Calculated properties

## monoclinic HfO2(001) surface, 10.5 Å thick film
PW91 results
ionization potential: 7.07 eV

## tungsten molybdenum oxide (WMoO4), two-dimensional structure
PBEsol results
ionization potential: 6.48 eV